{"compound": "TiN", "space_group": "Fm-3m", "system": "adsorbed atomic Cu on the (100) surface, unreconstructed, with the step along [010], on the vicinal (501) surface with terraces 10.5 Å wide, one Cu per 8.4 Å of step, with Cu in the terrace's middle, bonded to 2 Ti of the terrace", "method": "DFT (PBEsol)", "height h above the ideal (unrelaxed) terrace [Å]": 2.14, "nearest Cu–Ti separation [Å]": 2.61}
{"compound": "rhodium (Rh)", "space_group": "Fm-3m, #225", "system": "solute element Mo at the (111)-oriented free surface, unreconstructed, with the B step (close-packed, with a triangular microfacet), on the vicinal (332) surface with terraces 12.3 Å wide, one Mo per 8.0 Å of step, with Mo as an adatom on the terrace, in an fcc hollow", "method": "DFT (PBEsol)", "height h above the ideal (unrelaxed) terrace [Å]": 1.63, "nearest Mo–Rh separation [Å]": 2.28}
{"compound": "cobalt (Co)", "space_group": "Fm-3m, #225", "system": "C atom adsorption on the (111) surface, unreconstructed, with the B step (close-packed, with a triangular microfacet), on the vicinal (332) surface with terraces 11.3 Å wide, one C per 7.3 Å of step, with C in the terrace's middle, in an fcc hollow, bonded to 3 Co of the terrace", "method": "DFT (PBEsol)", "height h above the ideal (unrelaxed) terrace [Å]": 1.05, "nearest C–Co separation [Å]": 1.77}